Computed values

With DFT-LDA, we obtain for perovskite SrTiO3 with 1 In for Ti and 1 Nb for Ti in 8 formula units (lowest arrangement found, stress-free, space group P1, pseudocubic axes a ≤ b ≤ c) (remark: not checked against measurements) an a-axis lattice constant of 3.891 Å, a b lattice parameter of 3.899 Å, a c-axis lattice constant of 3.899 Å, a unit-cell volume per formula unit (V/Z) of 59.14 Å³, an average inter-octahedral bond angle at the shared anions of 166.4 degrees and a largest absolute difference between a cell angle and 90° of 0.3 degrees.
With RPBE//rev-vdW-DF2, we obtain for Al(CH2CHCH2)(N(CH3)2)2 adsorbed on Al-terminated Ni2Al3(10-11) (remark: the same calculation in rev-vdW-DF2 missed its lab check on binding energies) a harmonic Gibbs free energy of adsorption at 10 Pa and 200 °C of 0.30 eV, a harmonic Gibbs free energy of adsorption at 10 Pa and 300 °C of 0.66 eV and a harmonic Gibbs free energy of adsorption at 10 Pa and 400 °C of 1.03 eV.
Calculations on Y substituted at the Nb position in non-crystalline Ni60Nb40 (sample mean, one value per site) with RPBE on r2SCAN geometries (remark: the same calculation in r2SCAN missed its lab check; a learned potential made the glass; only 1 site gave a value; sites were chosen for an easy hop of the host's atom) yield a Q − Q_self for the vacancy hop, with Nb as the self-diffusing atom (barrier difference less binding) of -0.84 eV.
With PBEsol + Landauer transport, we obtain for Ti at the Σ5(001) twist GB in fcc Al (substitutional solute on the Al site, 2.51 atoms nm⁻²) (remark: the same calculation in r2SCAN missed its lab check on pure metals' clean boundaries; may not be converged) an increase in resistance-area product over the clean boundary of 0.303 fΩ m², a specific resistance (resistance × area) of 0.525 fΩ m², a mean electron reflectance of 44.7 % and a Landauer G/A of 0.8513 ×10¹⁵ S/m².
Calculations on an O atom (bonded to 3 In and 1 Ga; 3.91 Å from the defect) at an O vacancy (charge +2; the missing O was bonded to 2 In and 1 Ga; nearest metals Ga at 2.1 Å, In at 2.4 Å, In at 2.4 Å, Zn at 2.9 Å and In at 3.5 Å) in amorphous In-Ga-Zn-O (In:Ga:Zn = 10:1:1) with r2SCAN meta-GGA (remark: such values missed their lab check; a learned potential made the glass) yield an oxygen-17 quadrupolar coupling C_Q of -2.23 MHz and an electric field gradient asymmetry parameter of 0.83.
With r2SCAN meta-GGA, we obtain for Ge migration by the vacancy mechanism in Ni3Si in Pm-3m (starting from Ge on Ni's site and a vacancy of Ni, whose lowest pair has Ge moved to Si's site, rich limits set by the pure elements or spontaneous vacancies, ignoring other compounds) (remark: this method missed its lab check; an upper bound; diffusion in real samples may be far faster) a diffusion activation energy at the equilibrium vacancy concentration under Ni-rich conditions of 2.38 eV and a diffusion activation energy at the equilibrium vacancy concentration under Si-rich conditions of 1.80 eV.
With r2SCAN with HSE06 band edges, we obtain for Ti at an interstitial site (Ti(i)) in hafnon (HfSiO4) (remark: a lower state may be missing; less sure for a partly filled d or f shell; the host's gap may be too narrow) a double donor level (2+/1+) above E_v of 4.75 eV, a double donor level (2+/1+) below E_c of 2.49 eV, a transition level (1+/1-) above E_v of 5.47 eV, a transition level (1+/1-) below E_c of 1.78 eV, a double acceptor level (1-/2-) above E_v of 5.75 eV and a double acceptor level (1-/2-) below E_c of 1.49 eV.
Calculations on a surface O atom (bonded to 2 Zr, and to B of the adsorbate; level with the adsorbate-free surface's top heavy atom) beside intact adsorbed BF3 on bare (-111) surface of monoclinic ZrO2 (0.75 nm⁻² coverage) with HSE06 ΔSCF on r2SCAN+rVV10 geometries (remark: its lab check passed, but had no case like this) yield an O 1s core-level binding energy (CLBE, from the surface's pre-adsorption vacuum level, aligned to one measured peak) of 535.87 eV and a ΔBE(O 1s) vs. the substrate peak of 0.70 eV.
With harmonic transition-state theory on RPBE//rev-vdW-DF2, we obtain for the reaction Ir(CH2CHCHCH2)(Cp)* → Ir(Cp)* + CH2CHCHCH2* on Ir(211) precovered with 7.7 O per nm² (slab area 1.82 × 10⁻¹⁴ cm² per cell) (remark: may be too fast, as any rise to the separated fragments isn't counted; the reactant is unbound in this method, so this means little) a log10 k_fwd (s⁻¹) at 200 °C of 3.3, a log10 k_fwd (s⁻¹) at 300 °C of 5.0 and a log10 k_fwd (s⁻¹) at 400 °C of 6.1.
With PBEsol on HSE06 geometries, we obtain for the Mn-Ga pair (Mn(i)–Ga(Si)) in diamond cubic Si (charge +1, spin 5/2, about C3v symmetry, nucleus: Si with 4 Si at 2.35 to 2.36 Å, 4.62 Å from the atom with the most spin, mean of 3 alike) a spin-up minus spin-down electron count in the atom's Voronoi cell of 0.011 electrons.
With optB88-vdW on rev-vdW-DF2 geometries, we obtain for an ordered monolayer of the phosphonic acid C4H11O3P (R-PO(OH)2 → RPO3H* + H*, R = butyl, H* on a surface anion) on pristine (110) surface of rutile TiO2 (2.61 molecules/nm², 1 per cell) (remark: this kind of calculation missed its lab check; sensitive to the slab's thickness; such changes were mostly too negative) a work function shift ΔΦ on coating (vacuum-level step, excluding band bending) of -1.19 eV.
With RPBE//rev-vdW-DF2, we obtain for the reaction SiH3Cl* → SiH2Cl* + H* on Si-terminated NiSi2(111) precovered with 9.5 Cl per nm² (1.15 nm² cell) (remark: not checked against measurements; the surface itself rearranges; the layer rearranges into a higher form than its reference, and a lower one may exist) a reaction energy with each species adsorbed separately of 1.67 eV.